monoclinic Cd3Te5Zn2 (space group #8), (100)-plane biaxial strain: +1.6% | PET-OMAD-S (machine-learned potential) | E(ε) − E(0): 3.502 meV per atom | mean biaxial stress (tension positive): 1.083 GPa